Computed values

| Crystal | Space group | System | Functional | Remark | Surface energy [J/m²] |
|---|---|---|---|---|---|
| cobalt distannide | I4/mcm, No. 140 | (101) surface, 8.2 Å film | LDA | doubtful: it includes the strain energy of another functional's geometry | 1.0 |
| Sr4As2O | I4/mmm, No. 139 | (100) surface, 12.2 Å film | MACE-MPA-0 (machine-learned potential) | - | 0.6 |